First-principles data

Task: estimate the r2SCAN+U result for CaCoOsO6 (P312).
Answer: sizes of spin moments (with spin-orbit coupling, Os) 0.35 μB